Calculated properties

We ran DFT-PBE on MoTa₂N₃ (P-6, #174) and found that its density ρ is 12.16 g cm⁻³, its mean NN distance is 2.077 Å, its unit cell dimension a is 5.203 Å, its lattice parameter c is 2.911 Å and its ⟨d_NN⟩ (Mo site, 6-fold coordination) is 2.173 Å.
We ran DFT-PBE on In4As3P (P-43m) (+1.6% biaxial strain in the (001) plane) and found that its density ρ is 5.077 g cm⁻³, its mean NN distance is 2.645 Å, its smallest first-neighbour distance of arsenic is 2.684 Å, its maximum first-shell As–neighbour separation r_max is 2.685 Å and its strain perpendicular to the (001) plane is -1.782 %.
We ran DFT-PBE on Ga₂Ag (R-3m, #166) and found that its density ρ is 7.491 g cm⁻³, its mean NN distance is 2.842 Å, its unit cell dimension a is 3.078 Å, its lattice parameter c is 20.05 Å and its ⟨d_NN⟩ (Ga site, 12-fold coordination) is 2.962 Å.
We ran DFT-PBEsol on Zr6Co7Al16 (Fm-3m) (+0.5% uniaxial strain along [001]) and found that its density ρ is 5.446 g cm⁻³, its mean NN distance is 2.512 Å, its smallest first-neighbour distance of zirconium is 2.805 Å, its maximum first-shell Zr–neighbour separation r_max is 3.313 Å and its mean transverse normal strain is -0.345 %.
We ran DFT-r2SCAN on Mg₃Pb₃S₂Se₄ (P4mm, #99) and found that its density ρ is 6.016 g cm⁻³, its mean NN distance is 2.708 Å, its unit cell dimension a is 4.150 Å, its lattice parameter c is 17.23 Å and its ⟨d_NN⟩ (Mg site, 6-fold coordination) is 2.846 Å.
We ran rev-vdW-DF2 on Re₂STe₃ (P3m1, #156) and found that its density ρ is 9.447 g cm⁻³, its mean NN distance is 2.608 Å, its unit cell dimension a is 3.474 Å, its lattice parameter c is 13.24 Å and its ⟨d_NN⟩ (Re site, 6-fold coordination) is 2.637 Å.
We ran DFT-PBEsol on Ni₁₆Ti₆Ge₇ (Fm-3m, #225) (+1.2% biaxial strain in the (110) plane) and found that its density ρ is 7.972 g cm⁻³, its mean NN distance is 2.379 Å, its smallest first-neighbour distance of titanium is 2.637 Å, its maximum first-shell Ti–neighbour separation r_max is 3.399 Å and its strain perpendicular to the (110) plane is -1.020 %.
When Nb₂S₃Se (P3m1, #156) is calculated with PBE+D3(BJ), the density ρ is 5.164 g cm⁻³, the mean NN distance is 2.485 Å, the unit cell dimension a is 3.332 Å, the lattice parameter c is 12.07 Å and the ⟨d_NN⟩ (Nb site, 6-fold coordination) is 2.497 Å.